Computed values

Compound & Symmetry & Method & Remark & E$_{form}$ [eV per atom] \\
\hline
ordered Al$_{0.5}$Ga$_{0.5}$SiO$_{3}$ & P31m & LDA & doubtful: it includes the strain energy of another functional's geometry & -2.87 \\